DFT results

Compound & System & Functional & Remark & BDE at 0 K [eV] \\
\hline
gas-phase dissociation Al(allyl)Me2 → AlMe2 + allyl & - & PBE0-D3(BJ)//ωB97X-D3(BJ) & not checked against measurements & 2.79 \\
Cl atom loss from gaseous IrCl₃ to form IrCl₂ & - & r²SCAN-D4//ωB97X-D3(BJ) & not checked against measurements & 2.73 \\
gas-phase dissociation TiF4(SMe2) → TiF3(SMe2) + F & - & r²SCAN-D4//ωB97X-D3(BJ) & not checked against measurements & 5.84 \\
gas-phase dissociation TeMe(NCO) → TeMe + NCO & - & PBE0-D3(BJ)//ωB97X-D3(BJ) & not checked against measurements & 2.57 \\
gas-phase AlH(NH$_2$)$_2$ fragmenting into Al(NH$_2$)$_2$ and atomic hydrogen & - & B2GP-PLYP-D3(BJ)//ωB97X-D3(BJ) & not checked against measurements & 3.64 \\
gas-phase dissociation TMDSO → CH3SiH(O)CH3 + SiHMe2 & parent molecule: 1,1,3,3-tetramethyldisiloxane & r²SCAN-D4//ωB97X-D3(BJ) & not checked against measurements & 5.43 \\
gas-phase RuHCl fragmenting into RuH and atomic chlorine & - & PBE0-D3(BJ)//ωB97X-D3(BJ) & not checked against measurements; a ground state's spin is unsure & 3.49 \\
the gas-phase dissociation In(allyl)Me2 → In(allyl)Me + CH3 & - & CCSD(T)//ωB97X-D3(BJ) & not checked against measurements & 2.66 \\
gas-phase dissociation TaCl5(NCMe) → TaCl4(NCMe) + Cl & NCMe: acetonitrile & ωB97M-V//ωB97X-D3(BJ) & not checked against measurements & 3.48 \\
the gas-phase dissociation 1,4-C6H4(NH2)2 → C6H7N2 (SMILES [NH]c1ccc(N)cc1) + H & parent molecule: 1,4-diaminobenzene & PBE0-D3(BJ)//ωB97X-D3(BJ) & not checked against measurements & 3.52 \\
the gas-phase dissociation RuCpH(CO)2 → RuH(CO)2 + Cp & - & B2GP-PLYP-D3(BJ)//ωB97X-D3(BJ) & not checked against measurements & 5.00 \\
the gas-phase dissociation HfCl2(OEt) → HfCl2 + OEt & - & B2GP-PLYP-D3(BJ)//ωB97X-D3(BJ) & not checked against measurements; spin-contaminated; a structure keeps a stray imaginary mode & 5.38 \\
gas-phase InF$_2$Cl fragmenting into InF$_2$ and atomic chlorine & - & ωB97M-V//ωB97X-D3(BJ) & not checked against measurements & 3.61 \\
gas-phase dissociation NEt3 → CH3CH2N(CH2CH2)CH2CH3 + H & parent molecule: triethylamine & PBE0-D3(BJ)//ωB97X-D3(BJ) & not checked against measurements & 4.12 \\
gas-phase SbF$_2$Cl fragmenting into SbF$_2$ and atomic chlorine & - & CCSD(T)//ωB97X-D3(BJ) & not checked against measurements & 3.62 \\
gas-phase dissociation 1-C4H8 → allyl + CH3 & parent molecule: 1-butene, allyl: allyl radical & ωB97M-V//ωB97X-D3(BJ) & not checked against measurements & 3.18 \\
the gas-phase dissociation Zr(OEt)2 → Zr(OEt) + OEt & - & PBE0-D3(BJ)//ωB97X-D3(BJ) & not checked against measurements; a ground state's spin is unsure; a structure keeps a stray imaginary mode & 4.86 \\
the gas-phase dissociation GaCl(OMe) → GaCl + OCH3 & - & r²SCAN-D4//ωB97X-D3(BJ) & not checked against measurements & 1.50 \\
gas-phase dissociation Y(EtCp)2 → Y(EtCp) + EtCp & - & r²SCAN-D4//ωB97X-D3(BJ) & not checked against measurements; a ground state's spin is unsure & 4.35 \\
loss of one Nb atom from Nb(NH$_2$) to give NH$_2$ in the gas phase & - & PBE0-D3(BJ)//ωB97X-D3(BJ) & not checked against measurements & 3.79 \\
gas-phase dissociation GeMeEt → GeEt + CH3 & - & ωB97M-V//ωB97X-D3(BJ) & not checked against measurements & 2.74 \\
the gas-phase dissociation SO2 → SO + O & - & PBE0-D3(BJ)//ωB97X-D3(BJ) & not checked against measurements & 5.31 \\
gas-phase dissociation NiCp(OH) → NiCp + OH & - & B2GP-PLYP-D3(BJ)//ωB97X-D3(BJ) & not checked against measurements & 3.48 \\
gas-phase ZnH(NH$_2$) fragmenting into Zn(NH$_2$) and atomic hydrogen & - & CCSD(T)//ωB97X-D3(BJ) & not checked against measurements & 3.52 \\
gas-phase SF$_3$Br fragmenting into SF$_3$ and atomic bromine & - & r²SCAN-D4//ωB97X-D3(BJ) & not checked against measurements & 1.84 \\
gas-phase dissociation SiMe(NMe2)2 → Si(NMe2)2 + CH3 & - & B2GP-PLYP-D3(BJ)//ωB97X-D3(BJ) & not checked against measurements & 1.71 \\
the gas-phase dissociation Ta(SiMe3)F4 → Ta(SiMe3)F3 + F & - & ωB97M-V//ωB97X-D3(BJ) & not checked against measurements & 6.08 \\
the gas-phase dissociation HfF4(NH3) → HfF3(NH3) + F & - & ωB97M-V//ωB97X-D3(BJ) & not checked against measurements & 7.07 \\
gas-phase dissociation Nb(O)Me3 → Nb(O)Me2 + CH3 & - & ωB97M-V//ωB97X-D3(BJ) & not checked against measurements & 3.09 \\
gas-phase GaCl(OH)$_2$ fragmenting into Ga(OH)$_2$ and atomic chlorine & - & B2GP-PLYP-D3(BJ)//ωB97X-D3(BJ) & not checked against measurements & 4.25 \\
gas-phase dissociation Ta(OMe) → Ta + OCH3 & - & PBE0-D3(BJ)//ωB97X-D3(BJ) & not checked against measurements; includes a large, rough spin-orbit shift; an atom's spin-orbit lowering may be too small & 4.26 \\
the gas-phase dissociation GeCl2I2 → GeClI2 + Cl & - & r²SCAN-D4//ωB97X-D3(BJ) & not checked against measurements & 3.47 \\